With r²SCAN, we obtain for amorphous ZrO2 covered by crystalline Mo3WC4, with 2 O/nm² at the interface (remark: a learned potential made the glass; this method failed its lab check) a Φm,eff of 4.748 eV.

Calculations on the β-AlIn0.5Ga0.5O3–β-Al0.75In0.25GaO3 heterointerface grown on β-Ga2O3(−201) with a dielectric-dependent hybrid+SOC (remark: this method failed a lab check: barrier for holes) yield a VBO (β-AlIn0.5Ga0.5O3 relative to β-Al0.75In0.25GaO3) of 0.192 eV.

Calculations on monolayer GeSe on VTe2 with r2SCAN+rVV10 yield an ideal work of separation (unrelaxed) of 0.340 J/m2, an interface distance d of 3.483 Å, a contact work function of 4.761 eV and a change in E_vac after adding the 2D layer of 0.015 eV.

Calculations on Ru2Si on 3C-SiC(001) with r²SCAN yield an interface energy of 1.53 J/m2.